DFT results

Q: What does rev-vdW-DF2//r²SCAN+rVV10 give for the reaction N-H* + SiBr4 → N-SiBr3* + HBr (first ligand exchange) on β-Si3N4(0001) functionalized with 6.0 NH2 and 6.0 NH per square nanometer (in-plane supercell area of 1.50 nm²) (remark: not checked against measurements)?
A: The ΔE_ads of the pre-reaction complex (negative when bound) is -0.40 eV, the reaction energy after byproduct desorption, relative to the separated reactants is -0.34 eV and the energy change on going from infinitely separated reactants to surface-bound products, before any desorb is -0.19 eV.